First-principles data

formula; space group; system; theory; energy difference ΔE with respect to the unstrained lattice [meV/atom]; axial stress under uniaxial loading (tensile positive) [GPa]
Tl4SnSe8; No. 160; -2.25% uniaxial strain along [0001], other dimensions held; GGA-PBEsol; 2.775; -1.355